K1 Te2 Tm1 (R-3m) by hybrid DFT (HSE06) (remark: 4f levels left out) → calculated electronic band gap 1.98 eV
Ca1 O8 V4 (C2/m) by hybrid DFT (HSE06) → calculated electronic band gap 1.80 eV
RbLi2ScBr6 (R-3) by hybrid DFT (HSE06) → calculated electronic band gap 4.66 eV
Au1 Ca2 Ga4 Ir3 (P-4m2) by DFT (r2SCAN) → calculated electronic band gap 0.00 eV